Simulation summary

## BaCaNI [R-3m, no. 166]
an independent-particle absorption spectrum (r²SCAN+rVV10, shifted to HSE06's gap) results
ε_∞ (IPA): 5.28
zero-frequency birefringence at the independent-particle level: 0.029
n(0) (IPA): 2.30
variation of the optical absorption onset with polarisation: 0.01 eV
calculated offset of the absorption edge above E_g: 0.56 eV

## Rb4WRe2O12 [I-42d, no. 122]
r²SCAN, of the electrons alone, at long wavelengths results
refr. index: 1.533
double refraction: 0.012

## Sr2HfTiO6 [P21/c, no. 14]
DFT (r2SCAN) results
electronic contribution to the dielectric constant: 4.75
lowest zone-centre optical mode frequency: 57 cm-1
frequency of the highest optical mode at the Γ point (LO–TO splitting included): 827 cm-1
average frequency of the IR-active modes: 152 cm-1

## H3AsO3 [P-3]
r²SCAN+rVV10 results
ρ: 2.29 g/cm³
E_coh: 3.75 eV atom⁻¹